First-principles data

formula, space group, system, theory, remark, result
4H-SiC (P63mc) with N on 6.25% of the C sites (3.0×10²¹ cm⁻³), -, "periodic array of neutral dopants, site beside 4 Si (quasi-cubic), at the undoped r2SCAN lattice, site symmetry 3m, no spin-orbit coupling", DFT-r2SCAN, "not checked against measurements; another form is close in energy, and other methods may prefer it", Fermi level above the conduction band edge (undoped host with as many electrons in rigid bands) 0.545 eV; density of states at the Fermi level (undoped host with as many electrons in rigid bands) 1.1e+22 per eV per cm³
bare Co(0001) slab, -, "C atom (in C4H9S; bonded to 2 H and 2 C; one of 2 alike) of reacted BuSH (split into C4H9S (on Co) and H (on Co)), coverage 1.19 per nm²", r²SCAN+rVV10, other products may be lower, bond length C-H 1.10 Å; bond length C-C 1.52 Å; height above the adsorbate-free surface's top heavy atom 3.6 Å
"fluorinated bixbyite Y2O3(111), with 3.1 F per nm²", -, "reaction Y(HCOO)* + 2 F* → Y vacancy + YF2(HCOO)(g) at a top Y atom (originally bonded to 3 O and 3 F), 1.94 nm² cell", ωB97M-V//r²SCAN+rVV10, not checked against measurements; a state may be metastable, desorption energy of the etch product 8.45 eV
"atomic O adsorbed on hydroxylated MgO(111), with 13.1 bridging OH per nm²", -, coverage 1.09 per nm², r²SCAN+rVV10, "at best metastable, as a reacted form is lower in r2SCAN+rVV10", "shortest bond from adsorbate O to surface O 1.50 Å; shortest hydrogen bond (O-H···O, from the surface's H to the acceptor) 1.90 Å"
cubic NiAl, "Pm3̄m, no. 221", "in uniaxial strain normal to (100), lateral lattice held", DFT-r2SCAN, -, longitudinal modulus (at small strain) 234 GPa
Mo(110) (clean surface), -, "bis(ethylcyclopentadienyl)ruthenium adsorbed on a full inhibitor layer of 3-hexyne (bound by hexyne → C6H9* + ½ H2; 3.3 per nm²), less one molecule per cell,, 1.54 nm² cell", transition-state theory on optB88-vdW//r²SCAN+rVV10, not checked against measurements; with estimated vibrations, Arrhenius activation energy of molecular desorption (250 °C) 0.76 eV; log10 of the rate constant of molecular desorption in s⁻¹ (150 °C) 9.1; log10 of the rate constant of molecular desorption in s⁻¹ (250 °C) 10.9; log10 of the rate constant of molecular desorption in s⁻¹ (350 °C) 12.1
free pair of neutral boron and tellurium atoms, -, "lowest electronic state found, spin-unrestricted", scalar-relativistic r²SCAN, -, expectation value of S² (0.15 Å apart) 0.75; expectation value of S² (0.2 Å apart) 0.75; expectation value of S² (0.25 Å apart) 0.75; expectation value of S² (0.3 Å apart) 0.75; expectation value of S² (0.35 Å apart) 0.75; expectation value of S² (0.4 Å apart) 0.75
vaporization of 1/2 Nb₂Br₁₀(s) as NbBr₅(g), -, "molecular crystal, space group P-1, 1 formula unit per primitive cell", rev-vdW-DF2, this method missed its lab check on differences between like compounds, change in zero-point energy on sublimation -1.6 kJ/mol
otherwise H-covered Si(110), -, "band of the Si-Si stretch of SiH3 bonded to Si (mixed with the Ge-Si stretch of SiH2 bonded to Ge and Si; one mode per cell) at the reacting site after the step Si2H6(g) → Si2H5* + H* (at two bonded surface atoms (bare Ge and bare Ge)), 1.3 nm² cell", DFT-PBEsol, the product may have lower forms, harmonic wavenumber 437 cm-1
amorphous phase of InGaZnO₄ (270 K/ps quench), -, "O atom (bonded to 1 In, 1 Ga and 2 Zn; 3.67 Å from the defect) at an O vacancy (charge 0; the missing O was bonded to 1 In and 2 Zn; nearest metals Zn at 1.7 Å, Zn at 1.7 Å, In at 2.5 Å, Ga at 3.6 Å and Zn at 3.6 Å)", LAK on r²SCAN geometries, such values missed their lab check; a learned potential made the glass, quadrupole coupling C_Q of ¹⁷O 1.52 MHz
non-crystalline SiO₂ carrying 4.1 OH per nm² of surface, -, "F atom (in F2Si; bonded to Si; one of 2 alike) of reacted SiF2 (inserted into a surface Si-O bond), coverage 0.69 per nm²", HSE06 ΔSCF on r²SCAN+rVV10 geometries, "not checked against measurements; one small patch, and a learned potential made the glass; the surface is metastable, as it has a lower form; other products may be lower", core-level F 1s binding-energy shift (relative to F bonded to Si in gaseous SiF2) -0.80 eV
free pair of neutral boron and iodine atoms, -, "lowest electronic state found, spin-unrestricted", scalar-relativistic Hartree-Fock, unlike r2SCAN's, net number of unpaired spins (0.45 Å apart) 0.00; net number of unpaired spins (0.5 Å apart) 0.00; net number of unpaired spins (1.1 Å apart) 2